Computed values

- Tl$_2$InPuCl$_6$ [P2$_1$/c, No. 14]: r²SCAN+U magnetisation 0.18 T
- SrAu$_5$In [I$\bar{4}$m2, No. 119]: DFT (r2SCAN) bulk modulus 98 GPa
- Sr$_2$NiFeO$_6$ [Fm$\bar{3}$m, No. 225]: r²SCAN+U states at the Fermi level 0.35 per eV per atom
- K$_2$HF [R$\bar{3}$m, No. 166]: DFT (r2SCAN) energy above hull 5 meV/atom, cohesive energy 2.83 eV/atom, density 2.00 g/cm³
- Ti5PdPt2 [P-4m2]: DFT (r2SCAN) permittivity at 633 nm (ε1) -4.3, permittivity at 633 nm (ε2) 21
- Y$_3$NiGa$_3$Ge$_2$ [P$\bar{6}$2m, No. 189]: DFT (r2SCAN) states at the Fermi level per eV per atom of its element (Y 4d) 0.56, states at the Fermi level per eV per atom of its element (Ni 3d) 0.77, states at the Fermi level per eV per atom of its element (Ga 4s) 0.069, states at the Fermi level per eV per atom of its element (Ga 4p) 0.22, states at the Fermi level per eV per atom of its element (Ge 4s) 0.031, states at the Fermi level per eV per atom of its element (Ge 4p) 0.21
- CdBeS2 [Pna21]: DFT (r2SCAN) electrons per atom (filled shells, Cd 4d) 10, band centre from the valence band top (filled shells, Cd 4d) -7.56 eV, electrons per atom (filled shells, S 3p) 4.8, band centre from the valence band top (filled shells, S 3p) -2.26 eV
- Ta2VO6 [C2/m]: r²SCAN+U distance to the next valence band of its spin 0.00 eV
- VRuIrZn [F$\bar{4}$3m, No. 216]: DFT (r2SCAN) interband ε2 (0.5 eV) 1.8, interband ε2 (0.75 eV) 14, interband ε2 (1 eV) 16, interband ε2 (1.25 eV) 27, interband ε2 (1.5 eV) 42, interband ε2 (2 eV) 53
- Zr$_6$C$_4$P [Cmcm, No. 63]: DFT (r2SCAN) unscreened plasma energy of free electrons 2.57 eV, least unscreened plasma energy over polarisations 1.57 eV, lowest plasmon 19.18 eV, sunlight absorbed by an opaque piece 51 %, daylight through a 10 nm film 29 %, width of hyperbolic range 0.00 eV
- LaMgSn6 [P4/mmm]: DFT (r2SCAN) colour CIELAB (L*) 91, colour CIELAB (a*) -1, colour CIELAB (b*) 5, colour CIELAB (C*) 5
- ordered Mg$_{0.5}$Hg$_{0.5}$Br [R$\bar{3}$m, No. 166]: hybrid DFT (HSE06) theoretical band gap 2.60 eV
- calcium disilicide [P6$_3$mc, No. 186]: DFT (r2SCAN) interband ε2 (3 eV) 28, interband ε2 (5 eV) 10
- BaAgGa$_2$ [R$\bar{3}$m, No. 166]: DFT (r2SCAN) plasma frequency 4.42 eV, rms Fermi velocity 5.47 ×10⁵ m/s, resistivity times mean free path 16.3 ×10⁻¹⁶ Ω m², lowest plasma frequency 2.59 eV, highest plasma frequency 5.09 eV, resistivity times mean free path along best axis 13.1 ×10⁻¹⁶ Ω m²
- MnAlF5 [Cmcm]: r²SCAN+U bulk over shear modulus 2.31, longitudinal sound speed 6.59 km/s, transverse sound speed 3.45 km/s, mean sound speed 3.86 km/s, Debye temperature 501 K, minimum lattice thermal conductivity 1.4 W/(m K)
- CuFe$_2$Rh$_3$S$_8$ [R3m, No. 160]: DFT (r2SCAN) energy above hull 11 meV/atom, cohesive energy 4.38 eV/atom, density 5.15 g/cm³
- Nb$_4$GaC$_2$ [Cmcm, No. 63]: DFT (r2SCAN) theoretical band gap 0.00 eV
- Zr$_5$In$_3$Se [P6$_3$/mcm, No. 193]: DFT (r2SCAN) electrons per atom (filled shells, Se 4p) 4.3, band centre from the Fermi level (filled shells, Se 4p) -5.33 eV
- Sr$_5$Al$_2$F$_{16}$ [Ccce, No. 68]: r²SCAN shifted to the HSE06 gap refractive index at long wavelengths 1.43, electronic permittivity 2.06, refractive index at 589 nm 1.44, birefringence at long wavelengths 0.006, birefringence at 589 nm 0.006, Abbe number 120
- Sr2CaZn9 [R-3m]: DFT (r2SCAN) unscreened plasma energy of free electrons 4.85 eV, least unscreened plasma energy over polarisations 4.48 eV, lowest plasmon 11.30 eV, plasmonic quality −ε1/ε2 at 633 nm 1.5, sunlight absorbed by an opaque piece 25 %, daylight through a 10 nm film 36 %
- TaMoGa [I4mm]: DFT (r2SCAN) theoretical band gap 0.00 eV
- FePdTeO6 [C2]: r²SCAN+U shifted to the HSE06 gap refractive index at long wavelengths 2.60, electronic permittivity 6.78, refractive index at 589 nm 2.34, birefringence at long wavelengths 0.326, birefringence at 589 nm 0.529, onset of direct absorption at 1 per μm 1.43 eV
- Sc$_2$TiIn [Ama2, No. 40]: DFT (r2SCAN) magnetisation 0.37 T, spin polarisation at Fermi level 53 %
- Li$_2$CaHfSe$_4$ [P2/m, No. 10]: r²SCAN with spin–orbit coupling valence split off energy 0.42 eV, valence spin splitting 0.00 meV, valence spin splitting coefficient α 0.00 eV Å, conduction spin splitting 0.00 meV, conduction spin splitting coefficient α 0.00 eV Å